First-principles data

[r2SCAN+rVV10] initially bare Cu(111), after adsorbing 9.1 Cl per nm², 0.66 nm² cell: average net Bader charge of Cl adatoms in fcc hollows, each bound to 3 Cu = -0.50 e, mean Cl–Cu bond distance for Cl adsorbed in an fcc hollow and coordinated to 3 Cu = 2.368 Å
[RPBE//r2SCAN+rVV10] bare Ru(0001), reaction C3H7O* → C3H6O + H* at a full inhibitor layer of isopropanol (bound by iPrOH → C3H7O* + ½ H2; 3.8 per nm²), 1.57 nm² cell (remark: r2SCAN+rVV10 missed its lab check on layers' densities and losses): energy change of reaction, with the products still adsorbed = -0.09 eV, ΔEr (gaseous product desorbed) = -0.56 eV, ΔE_des (gaseous product) = -0.47 eV
[r2SCAN] TaSi2 (space group P6_222, No. 180), vacancy-mediated Co diffusion, on the Si sublattice, in a pair with one Si vacancy (remark: not checked against measurements): Eb(solute–vacancy), with Eb > 0 for attraction = -0.01 eV
[r2SCAN+rVV10] one Na atom on free-standing pristine monolayer 1T-HfSe2, where it lands (remark: this method missed its lab check): distance from the sheet's mid-plane = 3.39 Å
[r2SCAN] monoclinic ZrO2, interstitial Mg (Mg_i) diffusion, path: the lowest for long-range travel, charge +2 (remark: a rival form or path lies close; not checked against measurements): ΔVm (> 0 if the migration barrier rises under compression) = 8.2 Å3, strain derivative of the migration barrier for biaxial strain in the (001) plane (tensile positive) = -82 meV/%, strain derivative of the migration barrier for uniaxial stress along [100] (tensile strain positive) = -38 meV/%
[HSE06 on r2SCAN+rVV10 geometries] a stack of WSe2, MoSe2 and WSe2 (bottom to top) in AbA BaB AbA stacking, sites lettered from the bottom, anions in capitals, strained to a common lattice (remark: not checked against measurements): calculated energy gap = 1.61 eV
[PBEsol + non-self-consistent spin-orbit coupling on rescaled r2SCAN geometries] Au (space group Fm-3m, No. 225), free-standing wire, 1.52 nm across and running along [110],, 30-atom repeat unit, axial transport at 300 K (remark: not checked against measurements): conductance in the ballistic limit = 20.2 G₀, conductance per unit cross-section in the ballistic limit = 0.885 ×10¹⁵ S/m², area-normalized ballistic conductance relative to bulk = 0.965, (σ/τ)/(σ/τ)_bulk at equal constant τ = 0.830
[HSE06-D3//r2SCAN+rVV10] adsorbed O2 on 4H-SiC(0001):H with every surface Si site bearing one H, coverage 1.02 per nm², reacted: split into 2 × OH (with H from the surface, on Si), 1 O-O bond opened (remark: not checked against measurements; other products may be lower): ΔE_ads, reactive, from the gas phase (exothermic < 0) = -7.00 eV
[ωB97M-V without VV10//ωB97X-D3(BJ)] gaseous TaCl5(NH3), name: amminepentachlorotantalum (remark: not checked against measurements): static electronic polarizability (αxx + αyy + αzz)/3 = 19.3 Å3
[PBEsol] polar orthorhombic HfO2 (space group 29) with a cation-site Sn fraction of 6.25%, (001) layer biaxially strained by -2%, one Hf30Sn2O64 quasirandom cell, no configurational averaging (remark: not checked against measurements): a lattice parameter = 5.129 Å, lattice parameter b = 4.917 Å, lattice parameter c = 5.113 Å
[PBEsol on rescaled r2SCAN geometries] TiSi2 (space group Fddd, No. 70), suspended (010)-oriented film, 1.85 nm in thickness,, [100] transport at 300 K, thickness of 27 atomic layers, both outermost layers Si, each 0.72 Å from the subsurface Ti layer as cut, lattice parameters ordered a < b < c (remark: not checked against measurements): ballistic conductance per unit width at E − EF = -0.2 eV = 14.7 G₀/nm, ballistic conductance per unit width at E − EF = -0.1 eV = 14.3 G₀/nm, ballistic conductance per unit width at E − EF = +0.1 eV = 11.5 G₀/nm, ballistic conductance per unit width at E − EF = +0.2 eV = 10.8 G₀/nm
[CCSD(T)//PBE0-D3(BJ)] gas-phase reaction Ge(OMe)4 → GeH(OMe)3 + HCHO (remark: not checked against measurements): reaction enthalpy change, ΔH_rxn (298 K) = 128.4 kJ mol⁻¹
[optB88-vdW//rev-vdW-DF2] the reaction Mo((CH3)3CN)* → Mo* + (CH3)3CN* on Mo(110) precovered with 10.7 O per nm², 1.12 nm² cell (remark: the same calculation in rev-vdW-DF2 missed its lab check on clean surfaces' barriers; the layer rearranges into a higher form than its reference, and a lower one may exist; the layer has a lower arrangement that the search missed; no saddle, and the path may rise further): top of the proposed energy profile, referenced to the adsorbed reactant = 0.31 eV
[rev-vdW-DF2 on r2SCAN+rVV10 geometries] one Pt atom on free-standing monolayer 1T-HfS2 with two S vacancies, one in each face and as close as they can be (remark: not checked against measurements; leaving the opening costs more): out-of-plane migration barrier through the layer from the landing site = 1.41 eV
[PBEsol on r2SCAN+rVV10 geometries] isolated slab with 8 metal-atom layers built from bulk P42/nmc Hf0.5Zr0.5O2 in the (100) orientation, Miller indices referred to a 3.6 × 3.6 × 5.2 Å cell, alternating Hf and Zr planes, 1×2 supercell, clean surfaces (remark: not checked against measurements; the film left that phase as it relaxed, and what it became depends on the search): slab energy in excess of the bulk crystal divided by the total area of both surfaces = 1.210 J m-2, relative energy ΔE referenced to monoclinic P21/c bulk = 456.7 meV per cation, vacuum-level difference ΔE_vac between the two sides (absolute value) = 0.00 eV
[LAK on r2SCAN geometries] amorphous In-Ga-Zn oxide (In:Ga:Zn = 1:3:2), O atom (bonded to 1 In and 2 Ga; 3.07 Å from the defect) at interstitial H (charge -1; as a hydroxyl; nearest metals Ga at 2.4 Å, In at 2.7 Å, In at 2.8 Å, Ga at 3.1 Å and Zn at 3.4 Å) (remark: such values missed their lab check; a learned potential made the glass; metals trap two of the electrons, and in HSE06 such forms are almost never as stable as charge +1): ¹⁷O quadrupolar coupling constant C_Q = 5.02 MHz
[RPBE//r2SCAN+rVV10] GaN(10-10) surface without adsorbates, reaction B(C2H5)3(g) → B(C2H5)2* + C2H5* (dissociative adsorption; B(C2H5)2 goes to the N atom and C2H5 to the Ga atom) at two bonded surface atoms (bare Ga and bare N), 1.32 nm² supercell (remark: not checked against measurements): adsorption energy before reaction, E(adsorbed) − E(separated) = 0.24 eV, E(product) − E(separated reactants) = -0.93 eV
[BEEF-vdW on rescaled rev-vdW-DF2 geometries] Ni-terminated δ-Ni2Si(100) with Hf substituted for one Si atom 3.5 Å below the surface, lattice parameters b < a < c (remark: the same calculation in rev-vdW-DF2 missed its lab check on pure metals; the clean slab may be magnetic; metastable, as a structure with a displaced host atom lies lower): energy to replace one silicon atom with hafnium using the elemental solids as reservoirs = 1.02 eV
[r2SCAN with HSE06 band edges] bixbyite In2O3, Na at an interstitial site, using elemental reference phases for the atomic chemical potentials (remark: a lower state may be missing; not checked against measurements): formation energy for EF in the middle of the band gap = -1.00 eV, thermodynamically stable charge state at EF = E_VBM + Eg/2 = 1 e
[ωB97X-D3(BJ)] gaseous SnCl(NMe2)⁺, doublet, cation of: chloro(dimethylamido)tin (remark: a structure keeps a stray imaginary mode): Hirshfeld partial charge on tin = 0.72 e, Hirshfeld partial charge on chlorine = -0.12 e, Hirshfeld charge of the dimethylamido group = 0.40 e, integrated spin density on the Sn atom (Hirshfeld partitioning) = 0.03, integrated spin density on the Cl atom (Hirshfeld partitioning) = 0.01, NMe2 Hirshfeld spin population = 0.97
[a collision-limit estimate on ωB97M(2)//PBE0-D3(BJ)] the gas-phase reaction AlCl3(py) → AlCl3 + pyridine, py: pyridine (remark: not checked against measurements): common logarithm of an upper bound on the high-pressure-limit rate constant in s⁻¹ at 200 °C = -0.9, common logarithm of an upper bound on the high-pressure-limit rate constant in s⁻¹ at 300 °C = 2.4, common logarithm of an upper bound on the high-pressure-limit rate constant in s⁻¹ at 400 °C = 4.8
[HSE06] low quartz (SiO2), native Si interstitial, total magnetic moment 0 μB for q = +4 and 1 μB for q = +3, metastable configuration at q = +3 (remark: one charge is never the lowest (negative U); an unsure charge correction): (4+/3+) thermodynamic transition level above the valence band edge = 3.13 eV, (4+/3+) thermodynamic transition level below the conduction band edge = 4.69 eV
[RPBE//r2SCAN+rVV10] YF3(010), reaction YCl* + F* + HCl(g) → YCl2* + HF(g) at a top Y atom (originally bonded to 8 F), 1.66 nm² supercell (remark: not checked against measurements): ligand uptake energy (negative = exothermic) = 0.33 eV
[PBEsol] H-terminated Si(100)-(2×1) (one H per dimer atom), band of the antisymmetric C-H stretch of CH3 bonded to C (2 modes per cell) at the reacting site after the step Si-H* + Si(nPr)(OMe)3 → Si-Si(nPr)(OMe)2* + MeOH, 1.2 nm² surface cell (remark: not checked against measurements; the product may have lower forms; rough, from few k-points): integrated IR absorption intensity per cell, summed over both in-plane polarisations = 51 km/mol